Calculated properties

PET-OMat-S (machine-learned potential) gives CoLiPbZr in No. 129 an energy relative to the F-43m ordering of 117.2 meV per atom.
mBEEF predicts that BaCdNaSb in No. 215 (remark: doubtful: it includes the strain energy of another functional's geometry) has an energy relative to the F-43m ordering of 96.36 meV per atom.
EAM (force field) predicts that AlCoNiTi in No. 131 has an energy relative to the F-43m ordering of -14.06 meV per atom.
LDA predicts that CoGeV in No. 131 (remark: doubtful: it includes the strain energy of another functional's geometry) has an energy relative to the F-43m ordering of 294.5 meV per atom.
SCAN gives LiScPdGe in P4/nmm (remark: doubtful: it includes the strain energy of another functional's geometry) an energy relative to the F-43m ordering of 279.3 meV per atom.
r2SCAN+SOC gives AgBiSn in No. 215 (remark: doubtful: it includes the strain energy of another functional's geometry) an energy relative to the F-43m ordering of -3.711 meV per atom.
LDA gives HNZr in No. 93 (remark: doubtful: it includes the strain energy of another functional's geometry) an energy relative to the F-43m ordering of 240.5 meV per atom.
HSE03 predicts that IrMnRuTi in No. 215 (remark: doubtful: it includes the strain energy of another functional's geometry) has an energy relative to the F-43m ordering of -17.60 meV per atom.
GGA-PBEsol gives RuFeCoGa in P-42m an energy relative to the F-43m ordering of -8.016 meV per atom, an isotropic Poisson ratio (VRH) of 0.311, a v<sub>L</sub> (polycrystal) of 6.050 km s⁻¹, a transverse sound velocity v<sub>t</sub> of the polycrystalline aggregate of 3.170 km s⁻¹ and a Debye temperature from elastic constants of 458.9 K.
B3LYP predicts that F<sub>6</sub>HoKNaRb in No. 129 (remark: doubtful: it includes the strain energy of another functional's geometry) has an energy relative to the F-43m ordering of 44.77 meV per atom.
HSE06 predicts that MoNbTaW in No. 129 (remark: doubtful: it includes the strain energy of another functional's geometry) has an energy relative to the F-43m ordering of -4.692 meV per atom.
SevenNet-l3i5 (machine-learned potential) gives FeRuSnZr in No. 131 an energy relative to the F-43m ordering of 9.614 meV per atom.